Calculated properties

According to r2SCAN, PbMn4Sr2Ge3 [Amm2] (remark: doubtful: it relaxed to a cell whose proportions differ from the given one's by over 8%) has a computed band gap of 0.00 eV.
At the rSCAN level, Co3VSe4 [P-43m] shows a computed band gap of 0.00 eV.
According to r2SCAN, V2Al3 [C2/m] (-1% uniaxial strain along [001]) has a computed band gap of 0.00 eV.
According to SCAN, Sn2CdPbTe4 [P2/m] (-1.6% uniaxial deformation along [001]) has a computed band gap of 0.00 eV.